Simulation summary

Compound, Space group, System, Theory, Work function φ [eV]
La2Ni2Zn3Al, Cm, "(001) surface, ending in Zn over LaNi", r2SCAN meta-GGA, 3.9